Calculated properties

* amorphous InGaZnO4 of low density (5.24 g/cm³), Zn atom (bonded to 4 O at 1.94 to 2.05 Å), defect-free, quenched sample 3: LAK on r2SCAN geometries (remark: such values missed their lab check; a learned potential made the glass) quadrupole coupling C_Q of ⁶⁷Zn 30.5 MHz